Simulation summary

* pristine molybdenum (110) substrate, surface Mo atom (bonded to 10 Mo, and to In of the adsorbate; level with the adsorbate-free surface's top heavy atom; one of 3 alike) beside reacted InCl3 (split into In (on Mo) and 3 × Cl (on Mo)), adsorbed at an areal density of 0.89/nm²: r²SCAN on r²SCAN+rVV10 geometries (remark: other products may be lower) ground-state partial charge on Mo from Bader analysis -0.09 e, atoms-in-molecules (AIM) charge on Mo with the core vacancy present and its charge counted -0.54 e, range of initial-state Mo 3d5/2 core-level shifts among like atoms (max − min) 0.16 eV